First-principles data

According to PBEsol, HfVN2 (11-20) in P-6m2 (d_slab = 7.3 Å) has a calculated VBM–CBM gap of 0.0 eV.
At the HSE06@PBE level, gamma-Y2Si2O7 (0 1 0) (d_slab = 10.8 Å) shows an ionization energy of 7.7 eV.
According to LDA, ordered Si0.5Ge0.5 (0001) in R-3m (6.5 Å film with H-terminated surfaces) has a conduction band minimum below the vacuum level of 3.7 eV.
At the PBEsol level, a neutral As vacancy (V_As) in Ga2AlP2As in P3m1 (24-site supercell, all Δμ = 0 relative to the elemental phases) shows a formation energy E_f of 3.0 eV.
According to r2SCAN, In2PSb in P3m1 has a unit-cell parameter a of 4.397 Å and a cell length c of 14.50 Å.
According to LDA, LuAuGe (11-20) in P63mc (d_slab = 4.3 Å) has an electron work function of 4.5 eV.
According to PBE, Cs2PbGeI6 in Pmc21 has a formation energy per atom of -1.1 eV per atom.
According to AM05, a neutral Al vacancy (V_Al) (site 4 of 4) in ordered In0.2Al0.8Sb in P1 (30-site supercell) (remark: doubtful) has a net magnetic moment of the simulation cell (spin only) of 0.000 μ_B and a maximum site-projected spin moment of 0.000 μ_B.
According to LDA, Al at the Ge position (Al_Ge) in a sheet of GeSe2 (25% Al-doped) has a calculated largest eigenvalue gap in the neighborhood of the Fermi level of 0.649 eV and a calculated occupied-unoccupied gap of 0.000 eV.
At the PBEsol level, the (100) surface of CoAgIr in Imm2 (5.4 Å film) shows an electronic density of states near the Fermi level (within about 0.2 eV) of 1.200 states/eV per atom and a maximum site-projected spin moment of 2.039 μ_B.
At the LDA level, ordered Si0.5Ge0.5O2 in P63mc (remark: doubtful: the cell and its end members may not have kept one structure) shows a ΔH_mix relative to SiO2 (P63/mmc) and GeO2 (P63/mmc) of 9.439 meV atom⁻¹.
According to PBE, ordered Sn0.5Ge0.5 in P63mc has a unit-cell parameter a of 4.381 Å and a cell length c of 7.179 Å.
According to HSE06@PBE, In2AlP2As (11-20) in P3m1 (d_slab = 8.3 Å) has a conduction band minimum below the vacuum level of 3.7 eV.
At the PBE level, a neutral Zn vacancy (V_Zn) in Be3ZnO4 in Amm2 (32-site supercell) shows a mean outward NN displacement Δr around the defect of -0.007 Å and a max. displacement of host atoms of 0.222 Å.
According to PBE+D3(BJ), I substituting for S (site 1 of 3) in Sn2S3Se in P3m1 (8.33% I) has a calculated largest eigenvalue gap in the neighborhood of the Fermi level of 0.478 eV and a calculated occupied-unoccupied gap of 0.000 eV.
According to PBEsol, Sc2InCu3O6 in C2/m has a calculated VBM–CBM gap of 1.8 eV.
At the PBE0@PBE level, ordered ZnS0.5Se0.5 (0 1 0) in Cm (d_slab = 7.8 Å) shows an ionization energy of 7.1 eV.
According to LDA, the (100) surface of C54 TiSi2 in Fddd (4.8 Å film) (remark: doubtful: it includes the strain energy of another functional's geometry) has a surface energy per unit area of 2.3 J m-2.
At the r2SCAN level, ordered AgPTe0.5S2.5 in Cm (remark: doubtful: it includes the strain energy of another functional's geometry) shows a ΔH_mix relative to AgPS3 (C2/m) and AgPTe3 (C2/m) of 8.290 meV atom⁻¹.
At the HSEsol level, MgV2O6 (0 1 0) in C2/m (d_slab = 3.5 Å) shows a calculated E_g^dir of 4.114 eV.
At the r2SCAN+D4+SOC level, Al at the Hg position (Al_Hg) in coloradoite (HgTe) (1 of 16 replaced) (remark: doubtful: it includes the strain energy of another functional's geometry) shows an energy of substitution of -0.2 eV.
At the PBE level, a slab model of the (110) surface of NiAl (ca. 12 Å thick, outermost aluminum exchanged for silicon) shows an electron work function of 4.9 eV.
At the LDA level, a neutral N vacancy (V_N) in alpha-LiSiNO (32-site supercell) shows a net magnetic moment of the simulation cell (spin only) of 1 μ_B and a maximum site-projected spin moment of 0.283 μ_B.
According to LDA, Sb at the Te position (Sb_Te) in ordered In0.5Ga0.5Se0.75Te0.25 in P3m1 (1 of 4 replaced) (remark: doubtful) has a net magnetic moment of the simulation cell (spin only) of 0.001 μ_B and a maximum site-projected spin moment of 0.000 μ_B.